WMo₂Ru (#225) was studied in PBEsol (remark: without LO-TO splitting), where its highest Γ-point phonon frequency equals 180 cm⁻¹.